the gas-phase ligand exchange ZrCl4 + In(CH3)3 → Zr(CH3)Cl3 + In(CH3)2Cl by ωB97X-D3(BJ) -> Zr-C distance (new bond in the first product) 2.17 Å, Zr-C Mayer bond order (new bond in the first product) 1.09, Hirshfeld charge on the Zr in the first product 0.66 e, In-Cl distance (new bond in the second product) 2.36 Å, In-Cl Mayer bond order (new bond in the second product) 0.92, Hirshfeld charge on the In in the second product 0.62 e